Calculations on the etch step *OH + *OH → *O + H2O(g) (H2O forming from OH and a neighbouring OH; once the site has reacted with 2 HF) on bare NiO(100) (1.38 nm² cell) with r2SCAN+rVV10 (remark: not checked against measurements; no Hubbard U; the initial surface may have a lower form; the reference surface relaxed to a lower form) yield a reaction energy (to the separated products) of 1.25 eV.
Calculations on the reaction Ti(CH3NCH2)(N(CH3)2)2(Cp)* → Ti(N(CH3)2)2(Cp)* + CH3NCH2* on Si-terminated TiSi(210) (axes b < c < a) with optB88-vdW//rev-vdW-DF2 (remark: this method puts whole depositions too far uphill) yield a reaction energy (each species adsorbed separately) of -1.27 eV.
Calculations on the reaction Ni(tmeda)(C2H4)Cl* → Ni(tmeda)Cl* + C2H4* on Al-terminated Ni2Al3(10-11) (tmeda: tetramethylethylenediamine) with r2SCAN+rVV10//rev-vdW-DF2 (remark: this method puts whole depositions too far uphill) yield a reaction energy (each species adsorbed separately) of -2.22 eV.
With rev-vdW-DF2, we obtain for the fragmentation of adsorbed Al(CH3)2Cl into Al(CH3)Cl and CH3 adspecies on Al-terminated NiAl(100) (remark: this method puts whole depositions too far uphill) a reaction energy (each species adsorbed separately) of -0.46 eV.
Calculations on the reaction Al(hfac)(CH3)* → Al(hfac)* + CH3* on Al/Cu-terminated θ-CuAl2(101) (hfac: hexafluoroacetylacetonate) with r2SCAN+rVV10//rev-vdW-DF2 (remark: this method puts whole depositions too far uphill) yield a reaction energy (each species adsorbed separately) of 0.44 eV.
With r2SCAN+rVV10//rev-vdW-DF2, we obtain for the reaction ZrCl4* + AlCl2* → AlCl3* + ZrCl3* on Al-terminated D023-ZrAl3(110) (remark: this method puts whole depositions too far uphill) a reaction energy (each species adsorbed separately) of 0.53 eV.
With HSE06-D3(BJ)//r2SCAN+rVV10, we obtain for the reaction SiF4(g) → SiF3* + F* (dissociative adsorption) at two neighbouring top atoms (bare Si and bare Si) on otherwise H-covered 4H-SiC(0001) (surface cell area 0.98 nm²) (remark: not checked against measurements; its electronic state is in doubt) a reaction energy (from the separated reactants to the product) of -3.12 eV.
With rev-vdW-DF2//r2SCAN+rVV10, we obtain for the reaction GaCH3* → Ga* + CH3* (decomposition of an adsorbed fragment; the group's CH3 moves to a surface Ge atom that is two bonds from its site) bridging the two atoms of one dimer (Ge and Ge) on otherwise clean Ge(001)-2×1 (2.56 nm² cell) (remark: not checked against measurements; the initial surface has a lower form; the surface rearranged as it relaxed) a reaction energy of -0.93 eV.